Simulation summary

crystal, method, remark, result
a-Al2O3 with a W3Ti metal gate, r²SCAN with HSE06 band edges, a learned potential made the glass; doubtful, p-type SBH 4.389 eV
a-HfO2 with a Hf3Al metal gate, r²SCAN with HSE06 band edges, a learned potential made the glass; doubtful, p-type SBH 4.343 eV
"a-Al2O3 with a largely disordered AuHf metal gate, with 7 interfacial O atoms per nm²", r²SCAN with HSE06 band edges, a learned potential made the glass; doubtful, p-type SBH 4.623 eV
a-HfO2 with an AgTi metal gate, r²SCAN with HSE06 band edges, a learned potential made the glass; doubtful, p-type SBH 4.27 eV
"a-ZrO2 with a crystalline Nb3ZrN4 metal gate, with 4.5 interfacial O atoms per nm²", r²SCAN with HSE06 band edges, a learned potential made the glass; doubtful, p-type SBH 3.343 eV
a-HfO2 with a largely disordered Zn3Cd metal gate, r²SCAN with HSE06 band edges, a learned potential made the glass; doubtful, p-type SBH 3.93 eV
Sb(01-12)/PbI2 monolayer, r²SCAN+rVV10 with HSE06 band edges, "this method failed a lab check: a barrier's change between two contacts, against spectra", p-type SBH 2.608 eV
TiN(110)/Bi2Se3 monolayer, r²SCAN+rVV10 with HSE06 band edges, "the sheet didn't stay whole; this method failed a lab check: a barrier's change between two contacts, against spectra", p-type SBH 1.428 eV
NbSe2/BiOBr monolayer, r²SCAN+rVV10 with HSE06 band edges, "this method failed a lab check: a barrier's change between two contacts, against spectra", p-type SBH 2.23 eV
a-Zr0.7Si0.3O2/4H-SiC, r²SCAN with hybrid band edges, a learned potential made the glass, "valence band offset (VBO, barrier for holes) 2.203 eV"
a-HfO2 with a Ti metal gate, r²SCAN with HSE06 band edges, a learned potential made the glass; doubtful, p-type SBH 4.33 eV
a-Al2O3 with a Ca3Cd metal gate, r²SCAN with HSE06 band edges, a learned potential made the glass; doubtful, p-type SBH 5.195 eV
"a-HfO2 with a crystalline Ru3Ni metal gate, with 2 interfacial O atoms per nm²", r²SCAN with HSE06 band edges, a learned potential made the glass; doubtful, p-type SBH 3.138 eV
a-HfO2 with a crystalline MoZrC2 metal gate, r²SCAN with HSE06 band edges, a learned potential made the glass; doubtful, p-type SBH 3.604 eV
tetragonal ZrAl3(001) contact to orthorhombic PbCl2(100), r²SCAN+rVV10 with HSE06 band edges, this method failed a lab check: a barrier's change between two metals on one substrate, p-type SBH 2.43 eV
CdSr on amorphous Al2O3, r²SCAN with HSE06 band edges, a learned potential made the glass; doubtful, p-type SBH 5.107 eV